Computed values

1. Ta3Sn (Pm-3n): WC (remark: doubtful: it includes the strain energy of another functional's geometry) formation energy -0.07 eV/atom
2. monoclinic S4SnTi (No. 10): MACE-MPA-0 (machine-learned potential) (remark: doubtful: it includes the strain energy of another functional's geometry) formation energy -0.77 eV/atom
3. YSc3Al2N6 (C2): PET-OMat-S (machine-learned potential) formation energy -1.55 eV/atom
4. monoclinic Co4Mn2MoP4W (No. 6): SevenNet-l3i5 (machine-learned potential) formation energy -0.61 eV/atom